{"compound": "trigonal NiCo7Ir2", "space_group": "#156", "system": "pressure: 5 GPa", "method": "PBEsol", "net magnetization [μB/atom]": 1.20}
{"compound": "trigonal ReMoS3Se", "space_group": "#156", "system": "pressure: 4 GPa", "method": "rev-vdW-DF2", "net magnetization [μB/atom]": 0.04}